Computed values

(10$\bar{1}$1)-oriented T2-Al$_{2}$MgC$_{2}$ surface (P$\bar{3}$m1, no. 164), 7.9 Å thick
functional: PW91
remark: doubtful: it includes the strain energy of another functional's geometry
surface energy σ: 1.47 J/m²

Ru2PAs (Pmc21), (010) surface, 6.5 Å film
functional: DFT-PBEsol
remark: doubtful: it includes the strain energy of another functional's geometry
surface energy σ: 2.31 J/m²

periclase (MgO), (110) surface, 10.4 Å thick
functional: DFT-PBEsol
surface energy σ: 2.33 J/m²
experiment: MgO (Fm-3m): mean surface energy = 1.2 J/m² (298 K)

RuTe2 (Pa-3), (001) surface, 6.4 Å film
functional: SevenNet-0 (machine-learned potential)
surface energy σ: 0.56 J/m²